[DFT-HSE06] GeSi₄ (I4̄m2), at 0.5 GPa: calculated band gap = 1.05 eV; vs experiment: Si0.8Ge0.2 (alloy, amorphous): optical gap 1.62 eV (film, hydrogenated (a-Si1-xGex:H), glow discharge)
[DFT-r2SCAN] AlCuHfIr (Imm2): lattice constant a = 4.424 Å, lattice constant b = 4.426 Å, lattice constant c = 6.243 Å, density = 12.53 g/cm³, mean distance to the nearest neighbour = 2.706 Å, mean distance from Ir to its 8 nearest neighbours = 2.708 Å
[vdW-DF-C09] Ir₂Zr (Cmmm) (remark: doubtful: it includes the strain energy of another functional's geometry): formation energy = -0.82 eV per atom
[DD-r²SCANH] BPSi₂ (I4̄2d), at 4 GPa: calculated band gap = 0.94 eV
[GAM] PbSSeSn (P2/m), -1% uniaxial strain along [100]: lowest optical phonon at the zone centre (negative if imaginary) = -101.9 cm⁻¹
[optB86b-vdW] platinum digermanide (Pnnm), +2% biaxial strain in the (001) plane: calculated band gap = 0.00 eV; vs experiment: unstrained PtGe2 (Pnnm): band gap 0 eV (metallic, no gap)
[DFT-PBEsol] SrCaO2 (I41/amd): shear modulus (Hill average) = 67.15 GPa, Young's modulus (Hill average) = 165.6 GPa, energy relative to the R-3m structure = 6.06 meV/atom, Poisson's ratio (Hill average) = 0.233, longitudinal speed of sound in a polycrystal = 6.654 km/s
[DFT-PBEsol] β-Cl₃NY₂: mean electronic relative permittivity = 4.062, long-wavelength refractive index (mean over directions) = 2.015
[optB86b-vdW] Ga₂Pt₃Sr (P6/mmm): formation energy = -0.87 eV per atom
[DFT-r2SCAN] MoZn₄Zr (F4̄3m), -0.5% biaxial strain in the (111) plane: density of states within about 0.2 eV of the Fermi level = 0.403 states/eV per atom, energy relative to the unstrained cell = 0.686 meV/atom, mean in-plane stress, positive in tension = -1.512 GPa
[DFT-HSE06] As₄Ca₂HfZr (P2/m): elastic Debye temperature = 349.4 K
[DFT-HSE06] Zr4CdGa (I422), -1% uniaxial strain along [110] (remark: without LO-TO splitting): highest zone-center phonon = 263 cm⁻¹
[DFT-r2SCAN] MoAlB4 (P6/mmm): volume = 8.6 Å³ per atom
[DFT-r2SCAN] Al₂Ti (Pmmn): density of states within about 0.2 eV of the Fermi level = 0.629 states/eV per atom, Drude plasma energy (mean over directions) = 5.605 eV, resistivity times mean free path, ρλ (mean over directions) = 9.754 10⁻¹⁶ Ω m²
[DFT-HSE06] Rb2KRhF6 (Fm-3m): calculated smallest direct gap = 4.730 eV
[DFT-PBEsol] WNbCSi (Pmm2): calculated band gap = 0.00 eV
[r²SCAN+D3(BJ)] Bi₂MgTe₄ (R3̄m): hole mass (harmonic mean over directions) = 0.349 m_e
[DFT-PBEsol] CN₃Ti₂V₂ (Cmmm) (remark: without LO-TO splitting): highest zone-center phonon = 723 cm⁻¹
[BEEF-vdW] Rh2ZnIn (P4/mmm), on the lattice of Rh2ZnAl: lowest optical phonon at the zone centre (negative if imaginary) = 159.8 cm⁻¹
[DFT-PBEsol] Al₂LiO₆Ta (Pnnm): bulk modulus = 184 GPa
[DFT-HSE06] CsH₄N₂Rb (Pm), +3% biaxial strain in the (001) plane: calculated smallest direct gap = 3.232 eV
[DFT-r2SCAN] K3VO4 (I-42m), +2% biaxial strain in the (001) plane, other dimensions held: lowest optical phonon at the zone centre (negative if imaginary) = 68.44 cm⁻¹, mean electronic relative permittivity = 2.439, long-wavelength refractive index (mean over directions) = 1.562, birefringence (extraordinary less ordinary index) = -0.002
[DFT-PBEsol] Pt₂Si₂TiZr (P4̄m2), -1.6% biaxial strain in the (100) plane: lowest optical phonon at the zone centre (negative if imaginary) = 103.7 cm⁻¹
[SevenNet-l3i5 (machine-learned potential)] BaCdInPt₂ (F222): elastic constant C44 = 20.96 GPa, Poisson's ratio (Hill average) = 0.385, longitudinal speed of sound in a polycrystal = 3.116 km/s, transverse speed of sound in a polycrystal = 1.349 km/s, elastic Debye temperature = 155.5 K
[optB88-vdW] AuAg2Zn (P4/mmm): volume = 17.0 Å³ per atom
[DFT-r2SCAN] AuHf (P4/nmm), on the lattice of TaAu: lowest optical phonon at the zone centre (negative if imaginary) = 68.57 cm⁻¹
[HISS+SOC] CuPd₂Sc (I4/mmm): calculated band gap = 0.00 eV
[PBEsol+D3(BJ)] Cd₆SeTe₅ (R3): electron effective mass = 0.05 electron masses
[DFT-r2SCAN] CuLa (P6₃/mmc): volume = 25.3 Å³ per atom
[DFT-PBEsol] Hg₄SSe₃ (Amm2), -1.5% uniaxial strain along [010] (remark: without LO-TO splitting): highest zone-center phonon = 239 cm⁻¹
[rVV10] At₂Br (C2): volume = 42.0 Å³ per atom
[PET-OMat-S (machine-learned potential)] BaMgAu2 (R-3m): volume = 27.7 Å³ per atom